According to HSE06, orthorhombic Rb₂AgO₄N in #29 has a calculated band gap of 2.19 eV. At the HSE06 level, rhombohedral YbFO in #161 shows a calculated band gap of 3.89 eV. Experimentally, YbFeO3 (orthorhombic, Pnma) has an optical gap of 2.1 eV. At the r2SCAN level, monoclinic SnIn₂Ti in #10 shows a calculated band gap of 0.00 eV. At the r2SCAN level, triclinic NbTa₂O₈ in #2 shows a calculated band gap of 2.68 eV. At the HSE06+D3 level, tetragonal RuCrO₅ in #85 shows a calculated band gap of 1.71 eV. At the HSE06 level, rhombohedral B₆S in #166 shows a calculated band gap of 2.07 eV. At the HSE06 level, cubic trinickel tetrasulfide in #227 shows a calculated band gap of 0.00 eV. At the HSE06 level, monoclinic Li₂GeIrO₆ in #13 shows a calculated band gap of 1.63 eV. According to r²SCAN+rVV10, trigonal TaCoLiS₃ in #156 (remark: without spin-orbit coupling) has a calculated band gap of 0.16 eV. At the r2SCAN level, cubic BeIr₂Fe in #225 shows a calculated band gap of 0.00 eV. According to HSE06, monoclinic ScMnN₂ in #14 has a calculated band gap of 0.84 eV. According to r2SCAN, orthorhombic CuPd₇Mn₁₃ in #44 has a calculated band gap of 0.00 eV.